First-principles data

Within r²SCAN, Zr3TaNb8 (#160) (+1% biaxial strain in the (10-10) plane) is found to have a volume of 19.8 Å³/atom.
Within rev-vdW-DF2, NbPt2SSe5 (#8) is found to have a computed band gap of 0.00 eV.